- trigonal Co₂Pt₇ (space group P3̄1m, #162): LDA electronic DOS in a window of about ±0.2 eV centered on the Fermi energy 1.203 states/eV per atom, spin polarization near EF -37.18 %, maximum site-projected spin moment 1.969 Bohr magnetons
- YPt2Sn (space group P63/mmc): HSE06 electronic DOS in a window of about ±0.2 eV centered on the Fermi energy 0.324 states/eV per atom
- rhombohedral LiGe₂ (space group R3̄m, #166): SCAN+rVV10 electronic DOS in a window of about ±0.2 eV centered on the Fermi energy 0.334 states/eV per atom, mean Fermi velocity ⟨vF⟩ 7.089 10⁵ m/s
- tetragonal In₃GaAs₃Sb (space group P4/mmm, #123): LDA electronic DOS in a window of about ±0.2 eV centered on the Fermi energy 0.527 states/eV per atom
- monoclinic Ti₃Ga₇ (space group C2/m, #12): r2SCAN electronic DOS in a window of about ±0.2 eV centered on the Fermi energy 0.414 states/eV per atom
- HgI (space group P63mc), at 0.5 GPa: mTASK (remark: doubtful) electronic DOS in a window of about ±0.2 eV centered on the Fermi energy 0.344 states/eV per atom, mean Fermi velocity ⟨vF⟩ 3.398 10⁵ m/s
- tetragonal Co₂ZrSi₂ (space group I4/mmm, #139), -1% uniaxial strain along [100]: r2SCAN electronic DOS in a window of about ±0.2 eV centered on the Fermi energy 0.434 states/eV per atom, E_strain 1.141 meV atom⁻¹, uniaxial stress σ (positive in tension) -2.793 GPa
- orthorhombic BaIrO₂ (space group Cmcm, #63), -1% biaxial strain in the (010) plane: HSE12s electronic DOS in a window of about ±0.2 eV centered on the Fermi energy 0.354 states/eV per atom, E_strain 1.987 meV atom⁻¹, average in-plane normal stress (+ tensile, − compressive) -1.948 GPa